DFT results

Crystal  Symmetry  Case  Functional  Remark  Double donor level (2+/+) above Ev [eV]  Double donor level (2+/+) below Ec [eV]  Donor level (+/0) above Ev [eV]  Donor level (+/0) below Ec [eV]
GaAl3P4  P-43m  Bi on Al's site, an ordered alloy  HSE06 hybrid DFT  spin-orbit coupling matters here, and is left out  0.74  1.57  1.30  1.00